Computed values

Calculations on ZrCr4As2 (space group P4_2/mnm, tetragonal) with r2SCAN meta-GGA yield a net magnetic moment μ of 0.00 μB per atom.